Simulation summary

When BaSrAs [P21/m] is calculated with r²SCAN+rVV10, the distance between the nearest strontium and arsenic atoms is 3.09 Å and the distance between the nearest barium and arsenic atoms is 3.21 Å.
When Ce4Pa3UN8 [No. 166] is calculated with r2SCAN, the average Ce Bader charge is 1.43 e, the average Pa Bader charge is 2.11 e, the average U Bader charge is 2.03 e and the average N Bader charge is -1.76 e.
We ran r2SCAN on Sc4Ru3Pd [No. 123] and found that its C11 is 221 GPa, its C12 is 125 GPa, its C13 is 92.4 GPa, its C33 is 244 GPa, its C44 is 50.1 GPa and its C66 is 81.1 GPa.
We ran r²SCAN+rVV10 on YC [No. 12] and found that its ⟨V_Bader⟩(Y) is 21.3 Å³ and its ⟨V_Bader⟩(C) is 13.9 Å³.
When CrMn6Co5 [Cmmm] is calculated with r2SCAN, the distance between the nearest manganese and cobalt atoms is 2.45 Å and the distance between the nearest chromium and manganese atoms is 2.51 Å.
When Y2ScRu [No. 62] is calculated with r2SCAN, the main component Vzz of the EFG tensor at Ru is 5.31 ×10²¹ V/m², the EFG asymmetry (Ru) is 0.88, the Ru NQCC (absolute value) is 59.1 MHz and the highest nuclear quadrupole resonance frequency of ruthenium is 15.9 MHz.
We ran r2SCAN on Ti4CrGa3 [No. 139] and found that its unscreened free-carrier plasma energy ħω_p is 2.53 eV, its minimum unscreened ħω_p over polarizations is 2.31 eV, its lowest plasmon frequency is 17.38 eV, its solar absorptance αs (opaque) is 44 %, its luminous transmittance of a 10 nm thick film is 16 % and its hyperbolic bandwidth is 0.00 eV.
When Ba5GaIr2O11 [No. 62] is calculated with r2SCAN, the mh* along b is 2.0 m_e, the hole effective mass along [001] is 5.6 m_e and the hole effective mass along the a axis is 13 m_e.
When Sm-type Ho is calculated with r2SCAN, the CIELAB lightness L* is 78, the CIELAB a* is 2, the CIELAB yellow-blue coordinate b* is 0.00 and the chroma C* is 2.
We ran r2SCAN on V2Ru5AlB2 [P4/mbm] and found that its mean atomic volume is 12 Å³ per atom.
When ZrFeIr4Zn2 [No. 123] is calculated with r2SCAN, the reflectance at 450 nm is 56 %, the reflectance at 550 nm is 55 %, the reflectance at 633 nm is 54 % and the reflectance at 650 nm is 55 %.
We ran r2SCAN on VPd2Au [Cmcm] and found that its V 3d orbital occupancy per atom is 3.7, its EF-referenced center of mass of the occupied V 3d partial DOS is -1.84 eV, its Pd 4d orbital occupancy per atom is 9.3, its EF-referenced center of mass of the occupied Pd 4d partial DOS is -3.13 eV, its Au 5d orbital occupancy per atom is 9.6 and its EF-referenced center of mass of the occupied Au 5d partial DOS is -5.00 eV.
We ran r²SCAN+rVV10 on C12H8Br2CoN4 [P-1] and found that its Pugh's ductility index (B/G) is 3.04, its P-wave velocity VP is 2.96 km/s, its shear sound velocity is 1.41 km/s, its average elastic wave velocity vm is 1.59 km/s, its Debye temperature (ΘD) is 206 K and its theoretical minimum κL is 0.61 W/m-K.
When Y3CS2 [No. 71] is calculated with r2SCAN, the worst-axis ρ0λ is 24.7 ×10⁻¹⁶ Ω m².
When KYP4O12 [No. 15] is calculated with r2SCAN, the bulk modulus is 38 GPa.
We ran r2SCAN on TaVGaC [No. 186] and found that its average interband ε₂ between 800 and 2500 nm is 28.
When HfNb2B6 [P6/mmm] is calculated with r2SCAN, the bulk modulus is 282 GPa.
We ran r2SCAN on SrGd2PdO5 [No. 127] and found that its average Sr Bader charge is 1.62 e, its average Gd Bader charge is 2.10 e, its average Pd Bader charge is 0.73 e and its average O Bader charge is -1.31 e.
We ran r²SCAN+U on Ba2ZrVO6 [No. 139] and found that its mn* parallel to the (001) plane is 1.3 m_e and its effective electron mass in the c direction is 0.61 m_e.
We ran HSE06 on CaSnI [R-3m] and found that its calculated band gap is 0.9 eV.
We ran r²SCAN+rVV10 on Cs2Ga6Ge3Te14 [No. 164] and found that its calculated band gap is 0.7 eV.
We ran r2SCAN on K3LiCd2H8 [P-3m1] and found that its average K Bader charge is 0.82 e, its average Li Bader charge is 0.89 e, its average Cd Bader charge is 0.53 e and its average H Bader charge is -0.55 e.
We ran r2SCAN on Tb3Ni19B10 [No. 12] and found that its mean atomic volume is 10 Å³ per atom.
When CaLa2VO6 [No. 14] is calculated with r²SCAN+U shifted to the HSE06 gap, the direct-transition absorption onset at α = 1 × 10⁴ cm⁻¹ is 2.99 eV, the calculated absorption onset relative to the band gap is 0.29 eV, the direct-transition absorption onset at α = 10 × 10⁴ cm⁻¹ is 4.74 eV, the direct contribution to the absorption coefficient at 589 nm is 0.00 per μm and the ideal solar cell efficiency η (thickness L = 0.5 μm, direct absorption) is 2.9 %.
When Ca2CmNbO6 [No. 7] is calculated with r2SCAN, the valence-band hole effective mass at an angle of 4° to c is 17 m_e, the mh* along b is 26 m_e and the hole effective mass at 4° from the a* axis is 34 m_e.
When Cs2CeSc2Se6 [No. 12] is calculated with HSE06, the calculated lowest direct bandgap is 2.03 eV, the calculated energy gap including spin-orbit interaction is 1.75 eV and the calculated smallest same-k valence-to-conduction gap with SOC is 1.84 eV.
We ran r²SCAN+rVV10 on Cs3Hg2CdCl9 [No. 164] and found that its Cl 3p orbital occupancy per atom is 5.7 and its centroid of the occupied Cl 3p PDOS (E_VBM = 0) is -1.77 eV.
When Ca4Zn3Si [Pmm2] is calculated with r2SCAN, the Zn 3d orbital occupancy per atom is 10, the EF-referenced center of mass of the occupied Zn 3d partial DOS is -7.31 eV, the Si 3p orbital occupancy per atom is 4.3 and the EF-referenced center of mass of the occupied Si 3p partial DOS is -1.66 eV.
We ran r2SCAN on Rh2PtGa3 [No. 164] and found that its mean atomic volume is 14 Å³ per atom.
When Cs2Al2Si3S10 [No. 43] is calculated with r²SCAN+rVV10, the Cs 5p orbital occupancy per atom is 6.0, the centroid of the occupied Cs 5p PDOS (E_VBM = 0) is -7.07 eV, the Al 3p orbital occupancy per atom is 1.6, the Si 3p orbital occupancy per atom is 2.2, the S 3p orbital occupancy per atom is 4.7 and the centroid of the occupied S 3p PDOS (E_VBM = 0) is -2.05 eV.
When Rb2ThMo3O12 [No. 15] is calculated with r²SCAN shifted to the HSE06 gap, the direct-transition absorption onset at α = 1 × 10⁴ cm⁻¹ is 5.05 eV, the calculated absorption onset relative to the band gap is 0.01 eV, the direct-transition absorption onset at α = 10 × 10⁴ cm⁻¹ is 5.37 eV, the direct contribution to the absorption coefficient at 589 nm is 0.00 per μm and the ideal solar cell efficiency η (thickness L = 0.5 μm, direct absorption) is 0.0 %.
When ordered Sr0.5Ca0.5Ag [No. 123] is calculated with r2SCAN, the distance between the nearest calcium and silver atoms is 3.29 Å and the distance between the nearest strontium and silver atoms is 3.29 Å.